cadmium sulphide (No. 194), pressurized to 3 GPa | PET-MAD-S 1.6 (machine-learned potential) | enthalpy relative to the wurtzite phase: 28.86 meV per atom
zinc blende Si0.5Ge0.5, pressurized to 2 GPa | PET-OMat-S (machine-learned potential) | enthalpy relative to the wurtzite phase: -6.56 meV per atom